ordered Mg$_{0.75}$Zn$_{0.25}$S$_{0.5}$Se$_{0.5}$ (I4/mmm) (+2.25% uniaxial strain along [100]) was studied in PBE, where its unit cell dimension c equals 10.68 Å, its density ρ equals 3.885 g cm⁻³, its avg. NN distance r$_{NN}$ equals 2.643 Å, its minimum first-shell coordination distance d$_{min}$ of Se equals 2.649 Å, its longest Se–neighbour distance in the first coordination sphere equals 2.724 Å and its mean transverse normal strain equals -0.542 %.

Within LDA, an atomically thin sheet of Mo1 S4 Ta1 is found to have a work function Φ of 6.09 eV.

Within PBEsol+D3(BJ), Li6NCl3 (I4/m) is found to have a calculated E$_{g}$^dir of 2.848 eV.

A sheet of Sb2Se3 was studied in PBE+D4, where its calculated band gap equals 0.60 eV.

zinc germanium nitride (ZnGeN$_{2}$) (P$\bar{6}$m2) (on the lattice of ZnSiN2) was studied in PBE+D3(BJ), where its electronic DOS in a window of about ±0.2 eV centered on the Fermi energy equals 0.279 states/eV per atom and its Fermi-surface average of v$_{F}$ equals 4.295 10⁵ m/s.

Al1 Cs1 Se1 Te1 (Fmmm) (+3% uniaxial strain along [010], other dimensions held) was studied in PBE0@PBE, where its calculated E$_{g}$^dir equals 3.743 eV.

Within PBE+D3(BJ), Ag1 K5 Se3 (P$\bar{6}$2m) (+1.5% biaxial strain in the (0001) plane) is found to have a strain energy of 2.713 meV per atom and an average in-plane normal stress (+ tensile, − compressive) of 0.788 GPa.

Within MACE-MPA-0 (machine-learned potential), AgWO3 (Pm-3m) is found to have a v$_{L}$ (polycrystal) of 5.427 km s⁻¹, a S-wave velocity of the polycrystalline material of 2.715 km s⁻¹ and an elastic Debye temperature θ$_{D}$ of 386.6 K.

Cd1 Mn1 S1 Se1 (R3m) was studied in PBEsol, where its lattice parameter along the a axis equals 3.776 Å, its unit cell dimension c equals 18.72 Å, its density ρ equals 5.997 g cm⁻³ and its avg. NN distance r$_{NN}$ equals 2.627 Å.

Within PBEsol, ordered In$_{0.25}$Al$_{0.75}$P$_{0.5}$As$_{0.5}$ (P3m1) is found to have a lowest q = 0 optical phonon frequency ν$_{opt}$ (minus sign if imaginary) of 44.54 cm-1.

HfZrTi2N4 (R3m) was studied in PET-OMAD-S (machine-learned potential), where its lowest q = 0 optical phonon frequency ν$_{opt}$ (minus sign if imaginary) equals 116.0 cm-1.

alpha-magnesium sulfate (-1.5% biaxial strain in the (001) plane) was studied in r2SCAN (remark: doubtful), where its harmonic average of the effective mass of holes over crystal directions equals 2.013 m_0.